Simulation summary

formula	case	method	remark	result
gaseous HfCl3(dmp)	name: trichloro(3-dimethylaminopropyl)hafnium	binary-encounter-Bethe (BEB) theory on G0W0 levels//ωB97X-D3(BJ)	not checked against measurements	total electron-impact ionization cross section at 10 eV 0.0794 Å²; total electron-impact ionization cross section at 12 eV 0.799 Å²; total electron-impact ionization cross section at 15 eV 4.63 Å²; total electron-impact ionization cross section at 20 eV 11.9 Å²; total electron-impact ionization cross section at 30 eV 22.0 Å²; total electron-impact ionization cross section at 50 eV 29.8 Å²
gaseous SnCl(NH2)2	name: diamidochlorotin	binary-encounter-Bethe (BEB) theory on G0W0 levels//ωB97X-D3(BJ)	not checked against measurements	total electron-impact ionization cross section at 10 eV 0.199 Å²; total electron-impact ionization cross section at 12 eV 0.880 Å²; total electron-impact ionization cross section at 15 eV 2.77 Å²; total electron-impact ionization cross section at 20 eV 5.87 Å²; total electron-impact ionization cross section at 30 eV 9.95 Å²; total electron-impact ionization cross section at 50 eV 13.0 Å²
gaseous SiMe3(NEt2)	name: (diethylamino)trimethylsilane	binary-encounter-Bethe (BEB) theory on G0W0 levels//ωB97X-D3(BJ)	not checked against measurements	total electron-impact ionization cross section at 10 eV 0.337 Å²; total electron-impact ionization cross section at 12 eV 0.997 Å²; total electron-impact ionization cross section at 15 eV 3.63 Å²; total electron-impact ionization cross section at 20 eV 10.1 Å²; total electron-impact ionization cross section at 30 eV 19.3 Å²; total electron-impact ionization cross section at 50 eV 26.4 Å²
gaseous MgCl(OtBu)	name: (tert-butoxo)chloromagnesium	binary-encounter-Bethe (BEB) theory on G0W0 levels//ωB97X-D3(BJ)	not checked against measurements	total electron-impact ionization cross section at 10 eV 0.0227 Å²; total electron-impact ionization cross section at 12 eV 0.512 Å²; total electron-impact ionization cross section at 15 eV 2.75 Å²; total electron-impact ionization cross section at 20 eV 7.37 Å²; total electron-impact ionization cross section at 30 eV 13.7 Å²; total electron-impact ionization cross section at 50 eV 18.7 Å²
gaseous SbH2(NEtMe)	name: (ethylmethylamido)dihydridoantimony	binary-encounter-Bethe (BEB) theory on G0W0 levels//ωB97X-D3(BJ)	not checked against measurements	total electron-impact ionization cross section at 10 eV 0.372 Å²; total electron-impact ionization cross section at 12 eV 1.18 Å²; total electron-impact ionization cross section at 15 eV 3.24 Å²; total electron-impact ionization cross section at 20 eV 7.22 Å²; total electron-impact ionization cross section at 30 eV 12.7 Å²; total electron-impact ionization cross section at 50 eV 16.6 Å²
gaseous Ir(hfac)(CO)	name: carbonyl(hexafluoroacetylacetonato)iridium	binary-encounter-Bethe (BEB) theory on G0W0 levels//ωB97X-D3(BJ)	not checked against measurements	total electron-impact ionization cross section at 10 eV 0.497 Å²; total electron-impact ionization cross section at 12 eV 1.57 Å²; total electron-impact ionization cross section at 15 eV 3.32 Å²; total electron-impact ionization cross section at 20 eV 7.48 Å²; total electron-impact ionization cross section at 30 eV 15.6 Å²; total electron-impact ionization cross section at 50 eV 23.8 Å²
gaseous SeHF	name: fluorohydridoselenium	binary-encounter-Bethe (BEB) theory on G0W0 levels//ωB97X-D3(BJ)	not checked against measurements	total electron-impact ionization cross section at 10 eV 0.0212 Å²; total electron-impact ionization cross section at 12 eV 0.334 Å²; total electron-impact ionization cross section at 15 eV 0.861 Å²; total electron-impact ionization cross section at 20 eV 1.97 Å²; total electron-impact ionization cross section at 30 eV 3.64 Å²; total electron-impact ionization cross section at 50 eV 5.06 Å²
gaseous Si(nPr)(OMe)	name: methoxo(propyl)silicon	binary-encounter-Bethe (BEB) theory on G0W0 levels//ωB97X-D3(BJ)	not checked against measurements	total electron-impact ionization cross section at 10 eV 0.423 Å²; total electron-impact ionization cross section at 12 eV 0.987 Å²; total electron-impact ionization cross section at 15 eV 2.85 Å²; total electron-impact ionization cross section at 20 eV 6.75 Å²; total electron-impact ionization cross section at 30 eV 12.3 Å²; total electron-impact ionization cross section at 50 eV 16.7 Å²
gaseous PdCl2(cod)	name: dichloro(1,5-cyclooctadiene)palladium	binary-encounter-Bethe (BEB) theory on G0W0 levels//ωB97X-D3(BJ)	not checked against measurements	total electron-impact ionization cross section at 10 eV 0.377 Å²; total electron-impact ionization cross section at 12 eV 2.19 Å²; total electron-impact ionization cross section at 15 eV 6.25 Å²; total electron-impact ionization cross section at 20 eV 13.5 Å²; total electron-impact ionization cross section at 30 eV 24.0 Å²; total electron-impact ionization cross section at 50 eV 32.4 Å²
gaseous Ru(NH2)3	name: triamidoruthenium	binary-encounter-Bethe (BEB) theory on Hartree-Fock orbitals with an ωB97M-V threshold	not checked against measurements	total electron-impact ionization cross section at 10 eV 0.321 Å²; total electron-impact ionization cross section at 12 eV 1.14 Å²; total electron-impact ionization cross section at 15 eV 2.69 Å²
gaseous SiEtCl	name: chloro(ethyl)silicon	binary-encounter-Bethe (BEB) theory on G0W0 levels//ωB97X-D3(BJ)	not checked against measurements	total electron-impact ionization cross section at 10 eV 0.239 Å²; total electron-impact ionization cross section at 12 eV 0.716 Å²; total electron-impact ionization cross section at 15 eV 2.36 Å²; total electron-impact ionization cross section at 20 eV 5.56 Å²; total electron-impact ionization cross section at 30 eV 9.80 Å²; total electron-impact ionization cross section at 50 eV 12.8 Å²
gaseous CrO(OH)	name: hydroxooxochromium	binary-encounter-Bethe (BEB) theory on G0W0 levels//ωB97X-D3(BJ)	not checked against measurements	total electron-impact ionization cross section at 10 eV 0.0534 Å²; total electron-impact ionization cross section at 12 eV 0.218 Å²; total electron-impact ionization cross section at 15 eV 1.06 Å²; total electron-impact ionization cross section at 20 eV 2.54 Å²; total electron-impact ionization cross section at 30 eV 4.61 Å²; total electron-impact ionization cross section at 50 eV 6.58 Å²